Calculated properties

compound, symmetry, case, method, remark, result
alpha-alumina, "R-3c, No. 167", Cr at an interstitial site (Cr_i), HSE06, a lower state may be missing; the guest may have taken a host atom's site; this method missed its lab check on levels, "no-phonon line energy for electron trapping by the defect in charge state +3 4.37 eV; dFC (electron capture, initial charge state +3) 2.34 eV; peak emission energy Eem for electron capture at charge +3 (if radiative) 2.03 eV; luminescence band width at 300 K for capture of an electron by the defect with charge +3 0.94 eV"
zincblende gallium arsenide, -, substitutional W on the Ga site (W_Ga), HSE06, -, zero-phonon line for hole capture in charge state 0 0.89 eV; E_rel (h⁺ capture at q = 0) 0.13 eV; average phonon energy for hole capture in charge state 0 24 meV; lower bound on the electron–phonon coupling strength (Huang–Rhys S) for hole capture at defect charge 0 5.6; classical barrier for nonradiative hole capture in charge state 0 1.08 eV; vertical emission energy for radiative hole capture by the 0 state 0.76 eV
magnesium aluminate spinel, -, substitutional B on the O site (B_O), DD-RSH-CAM, -, zero-phonon line for hole capture in charge state +2 5.38 eV; E_rel (h⁺ capture at q = +2) 1.74 eV; average phonon energy for hole capture in charge state +2 93 meV; lower bound on the electron–phonon coupling strength (Huang–Rhys S) for hole capture at defect charge +2 18.6; classical barrier for nonradiative hole capture in charge state +2 1.90 eV; vertical emission energy for radiative hole capture by the +2 state 3.64 eV
β-silicon carbide, -, substitutional Cd on the Si site (Cd_Si), HSE06, -, "no-phonon line energy for electron trapping by the defect in charge state 0 1.21 eV; dFC (electron capture, initial charge state 0) 0.27 eV; average phonon energy ⟨ħω⟩ for electron trapping at a defect of charge 0 70 meV; lower bound on the HR factor for electron capture at charge 0 3.8; classical electron capture barrier ΔEb (initial charge 0) 0.81 eV; peak emission energy Eem for electron capture at charge 0 (if radiative) 0.94 eV"
ZrSiO4, I41/amd, Bi on Zr's site, r2SCAN with HSE06 band edges, this method missed its lab check on levels, "no-phonon line energy for electron trapping by the defect in charge state 0 4.36 eV; dFC (electron capture, initial charge state 0) 0.88 eV; average phonon energy ⟨ħω⟩ for electron trapping at a defect of charge 0 91 meV; lower bound on the HR factor for electron capture at charge 0 9.7; classical electron capture barrier ΔEb (initial charge 0) 3.43 eV; luminescence band width at 300 K for capture of an electron by the defect with charge 0 0.69 eV"
rutile germanium dioxide, -, substitutional C on the O site (C_O), DD-RSH-CAM, -, zero-phonon line for hole capture in charge state -1 3.17 eV; E_rel (h⁺ capture at q = -1) 0.99 eV; average phonon energy for hole capture in charge state -1 77 meV; lower bound on the electron–phonon coupling strength (Huang–Rhys S) for hole capture at defect charge -1 12.9; classical barrier for nonradiative hole capture in charge state -1 1.19 eV; vertical emission energy for radiative hole capture by the -1 state 2.17 eV
diamond cubic silicon, -, substitutional Er dopant (Er_Si), r2SCAN with HSE06 band edges, not converged with the cell's size; a charge may not be stable; this method missed its lab check on levels, zero-phonon line for hole capture in charge state -1 0.67 eV
tetragonal BaTiO3, P4mm, C on Ti's site, HSE06, the perfect host is probably unstable at 0 K, "no-phonon line energy for electron trapping by the defect in charge state +4 2.92 eV; dFC (electron capture, initial charge state +4) 1.45 eV; average phonon energy ⟨ħω⟩ for electron trapping at a defect of charge +4 138 meV; classical electron capture barrier ΔEb (initial charge +4) 0.38 eV; peak emission energy Eem for electron capture at charge +4 (if radiative) 1.48 eV; luminescence band width at 300 K for capture of an electron by the defect with charge +4 1.06 eV"
zincblende gallium phosphide, "F-43m, No. 216", substitutional N on the P site (N_P), DD-RSH-CAM, -, zero-phonon line for hole capture in charge state -1 2.16 eV; E_rel (h⁺ capture at q = -1) 0.10 eV; vertical emission energy for radiative hole capture by the -1 state 2.05 eV; emission bandwidth at 300 K for hole capture by a center of charge -1 0.17 eV
ferroelectric lithium niobate, "R3c, No. 161", substitutional Al on the Li site (Al_Li), r2SCAN with HSE06 band edges + a polaron self-interaction correction, -, zero-phonon line for hole capture in charge state +1 4.41 eV; E_rel (h⁺ capture at q = +1) 0.60 eV; average phonon energy for hole capture in charge state +1 82 meV; lower bound on the electron–phonon coupling strength (Huang–Rhys S) for hole capture at defect charge +1 7.2; classical barrier for nonradiative hole capture in charge state +1 6.13 eV; emission bandwidth at 300 K for hole capture by a center of charge +1 0.54 eV
zincblende indium phosphide, -, Ta at an interstitial site (Ta_i), DD-RSH-CAM, a lower state may be missing; a charge may not be stable; this method missed its lab check on levels, no-phonon line energy for electron trapping by the defect in charge state +3 0.79 eV
tetragonal PbTiO3, P4mm, interstitial P, r2SCAN with HSE06 band edges, a lower state may be missing; an unsure finite-size correction; a charge may not be stable, "no-phonon line energy for electron trapping by the defect in charge state +4 1.70 eV; dFC (electron capture, initial charge state +4) 0.88 eV; average phonon energy ⟨ħω⟩ for electron trapping at a defect of charge +4 73 meV; lower bound on the HR factor for electron capture at charge +4 12.1; classical electron capture barrier ΔEb (initial charge +4) 0.19 eV; luminescence band width at 300 K for capture of an electron by the defect with charge +4 0.63 eV"
quartz (silica), "P3221, No. 154", Cr at an interstitial site (Cr_i), r2SCAN with HSE06 band edges, a lower state may be missing; an unsure finite-size correction, "no-phonon line energy for electron trapping by the defect in charge state +2 4.01 eV; dFC (electron capture, initial charge state +2) 1.25 eV; average phonon energy ⟨ħω⟩ for electron trapping at a defect of charge +2 71 meV; lower bound on the HR factor for electron capture at charge +2 17.4; classical electron capture barrier ΔEb (initial charge +2) 1.53 eV; luminescence band width at 300 K for capture of an electron by the defect with charge +2 0.75 eV"
2H-tungsten diselenide, -, substitutional P on the W site (P_W), DD-RSH-CAM, a charge may not be stable; this method missed its lab check on levels, "no-phonon line energy for electron trapping by the defect in charge state 0 0.99 eV; dFC (electron capture, initial charge state 0) 0.04 eV; peak emission energy Eem for electron capture at charge 0 (if radiative) 0.95 eV; luminescence band width at 300 K for capture of an electron by the defect with charge 0 0.11 eV"
HfZrO4, P21, "Sb on Hf's site, an ordered alloy", r2SCAN with HSE06 band edges, this method missed its lab check on levels, zero-phonon line for hole capture in charge state -1 2.95 eV; E_rel (h⁺ capture at q = -1) 1.00 eV; average phonon energy for hole capture in charge state -1 64 meV; lower bound on the electron–phonon coupling strength (Huang–Rhys S) for hole capture at defect charge -1 15.6; classical barrier for nonradiative hole capture in charge state -1 0.96 eV; emission bandwidth at 300 K for hole capture by a center of charge -1 0.65 eV
t-hafnium oxide, -, Ti at an interstitial site (Ti_i), DD-RSH-CAM, a lower state may be missing; this method missed its lab check on levels, zero-phonon line for hole capture in charge state +3 3.93 eV; E_rel (h⁺ capture at q = +3) 1.43 eV; average phonon energy for hole capture in charge state +3 66 meV; classical barrier for nonradiative hole capture in charge state +3 1.10 eV; vertical emission energy for radiative hole capture by the +3 state 2.51 eV; emission bandwidth at 300 K for hole capture by a center of charge +3 0.78 eV
rhombohedral aluminum fluoride, -, N at an interstitial site (N_i), r2SCAN with HSE06 band edges, a lower state may be missing, zero-phonon line for hole capture in charge state -1 7.06 eV; E_rel (h⁺ capture at q = -1) 1.68 eV; average phonon energy for hole capture in charge state -1 89 meV; lower bound on the electron–phonon coupling strength (Huang–Rhys S) for hole capture at defect charge -1 18.8; classical barrier for nonradiative hole capture in charge state -1 4.30 eV; emission bandwidth at 300 K for hole capture by a center of charge -1 0.94 eV
alpha-gallium oxide, "R-3c, No. 167", W at an interstitial site (W_i), DD-RSH-CAM, a lower state may be missing; an unsure finite-size correction; this method missed its lab check on levels, "no-phonon line energy for electron trapping by the defect in charge state +6 3.12 eV; dFC (electron capture, initial charge state +6) 1.05 eV; average phonon energy ⟨ħω⟩ for electron trapping at a defect of charge +6 93 meV; lower bound on the HR factor for electron capture at charge +6 11.4; classical electron capture barrier ΔEb (initial charge +6) 1.01 eV; peak emission energy Eem for electron capture at charge +6 (if radiative) 2.07 eV"
3R-MoS2, R3m, Cr on Mo's site, DD-RSH-CAM, this method missed its lab check on levels, "no-phonon line energy for electron trapping by the defect in charge state 0 0.70 eV; dFC (electron capture, initial charge state 0) 0.11 eV; average phonon energy ⟨ħω⟩ for electron trapping at a defect of charge 0 26 meV; lower bound on the HR factor for electron capture at charge 0 4.2; classical electron capture barrier ΔEb (initial charge 0) 0.78 eV; peak emission energy Eem for electron capture at charge 0 (if radiative) 0.59 eV"
h-boron nitride, "P63/mmc, No. 194", substitutional O on the N site (O_N), DD-RSH-CAM, a charge may not be stable; this method missed its lab check on levels, zero-phonon line for hole capture in charge state 0 5.53 eV; E_rel (h⁺ capture at q = 0) 1.54 eV; average phonon energy for hole capture in charge state 0 104 meV; lower bound on the electron–phonon coupling strength (Huang–Rhys S) for hole capture at defect charge 0 14.8; classical barrier for nonradiative hole capture in charge state 0 2.59 eV; vertical emission energy for radiative hole capture by the 0 state 3.99 eV
wurtzite CdS, P63mc, C on Cd's site, DD-RSH-CAM, -, "no-phonon line energy for electron trapping by the defect in charge state +2 1.43 eV; dFC (electron capture, initial charge state +2) 0.48 eV; average phonon energy ⟨ħω⟩ for electron trapping at a defect of charge +2 29 meV; lower bound on the HR factor for electron capture at charge +2 16.6; classical electron capture barrier ΔEb (initial charge +2) 0.47 eV; peak emission energy Eem for electron capture at charge +2 (if radiative) 0.95 eV"
YAl3N4, Cm, "H on N's site, an ordered alloy, on the 2a site with 2 Al + 2 Y neighbours at a mean 1.99 Å", HSE06, -, zero-phonon line for hole capture in charge state +1 1.99 eV; E_rel (h⁺ capture at q = +1) 0.93 eV; average phonon energy for hole capture in charge state +1 67 meV; lower bound on the electron–phonon coupling strength (Huang–Rhys S) for hole capture at defect charge +1 13.9; classical barrier for nonradiative hole capture in charge state +1 0.30 eV; vertical emission energy for radiative hole capture by the +1 state 1.05 eV
zinc-blende ZnSe, F-43m, interstitial Ti, r2SCAN with HSE06 band edges, a lower state may be missing, zero-phonon line for hole capture in charge state +1 1.42 eV; E_rel (h⁺ capture at q = +1) 0.28 eV; average phonon energy for hole capture in charge state +1 24 meV; lower bound on the electron–phonon coupling strength (Huang–Rhys S) for hole capture at defect charge +1 11.4; classical barrier for nonradiative hole capture in charge state +1 1.18 eV; emission bandwidth at 300 K for hole capture by a center of charge +1 0.29 eV
zinc-blende GaSb, F-43m, Hf on Ga's site, DD-RSH-CAM, an unsure finite-size correction; a charge may not be stable; this method missed its lab check on levels, zero-phonon line for hole capture in charge state 0 0.55 eV